Calculated properties

* SiP2O7 (silicon pyrophosphate) (#14), evaluated at temperature T = 600 K: r²SCAN κph ∥ a 12 W/(m·K), lattice thermal conductivity along [010] 7.9 W/(m·K), LTC along the c-axis 10 W/(m·K)
* pyrite-type GeN2, free holes: r2SCAN with spin–orbit coupling maximum PF/τ at 300 K 21 ×10¹⁰ W/(m K² s), maximum PF/τ at 600 K 53 ×10¹⁰ W/(m K² s), maximum PF/τ at 900 K 91 ×10¹⁰ W/(m K² s)